Formula	Symmetry	Case	Functional	Remark	Result
SnSb3	Pmm2, no. 25	As substituting for Sb (As_Sb) (next to 2 Sb and 4 Sn), 1 in 24	HSEsol	doubtful: the cells may differ in a second way, such as a distortion that only some of them made, so their differences needn't come from the stated change	near-Fermi-level density of states (DOS, window half-width ≈ 0.4 eV) 0.393 states/eV per atom
Ga2AlPSb2	I-4m2	neutral Ga-on-Sb antisite, 30-atom cell	DFT-r2SCAN	-	average displacement of first-nearest-neighbor atoms away from the defect site -0.148 angstrom; maximum atomic displacement in the host lattice 0.305 angstrom
Ag2ZnSnSTe3	Cm, no. 8	Bi substituting for Te (Bi_Te) (site 2 of 2), 1 in 12	DFT-HSE06	doubtful: it includes the strain energy of another functional's geometry	substitution energy 1.5 eV
Ge2Sb4S3Te5	Cm, no. 8	Cu substituting for Ge (Cu_Ge) (site 2 of 2), 1 in 6	DFT (LDA)	doubtful	total spin magnetic moment of the cell 0.007 Bohr magnetons; highest spin moment of any atom 0.001 Bohr magnetons
TiMo5Al2	P-4m2, no. 115	Zn substituting for Al (Zn_Al), 25% Zn	vdW-DF3-opt2	-	near-Fermi-level density of states (DOS, window half-width ≈ 0.4 eV) 0.796 states/eV per atom
RuCoNi2Si8	I4/mmm, no. 139	-	DFT-PBEsol	doubtful: it relaxed to a cell whose proportions differ from the given one's by over 8%	near-Fermi-level density of states (DOS, window half-width ≈ 0.4 eV) 0.307 states/eV per atom
Ta2MoN3	Pmc21	(110) surface, 8.2 Å film	DFT-r2SCAN	-	E_vac − EF 3.8 eV
GaIn3SbP2As	Cm	-	DFT-HSE06	-	calculated Eg 0.4 eV